Crystal	System	Theory	Remark	Segregation energy (mid-film reference, negative values favorable) [eV per Gd]
a free-standing (111) film of 6 cation layers cut from monoclinic (P21/c) HfO2	bare, doped with 2 Gd for Hf and 1 O vacancy per 49 Å² cell, dopants in the second cation layer	r2SCAN on r2SCAN+rVV10 geometries	the same calculation in r2SCAN+rVV10 missed its lab check	-0.610
slab model of the orthorhombic Pca21 Hf₀.₅Zr₀.₅O₂ (010) surface (free-standing, 6 cation layers)	polar axis c, Hf and Zr in alternate planes, 2×1 cell, bare, doped with 2 Gd for Hf and 1 O vacancy per 53 Å² cell, dopants in the second cation layer	r2SCAN on r2SCAN+rVV10 geometries	the same calculation in r2SCAN+rVV10 missed its lab check; includes a move of the O vacancy to the surface; the doped film is only metastable with the dopants in the middle; includes a rearrangement of a face with the dopants in the middle	0.083
slab model of the orthorhombic Pca21 ZrO₂ (111) surface (free-standing, 6 cation layers)	P ∥ c, 1 OH⁻ (positive face) and 1 H⁺ (negative face) per 46 Å² cell, with 2 Gd in place of Zr and 1 missing O, dopants in the +P face's outermost cation layer	r2SCAN on r2SCAN+rVV10 geometries	the same calculation in r2SCAN+rVV10 missed its lab check; includes a lasting rearrangement of the host; the doped film is only metastable with the dopants in the middle	-1.034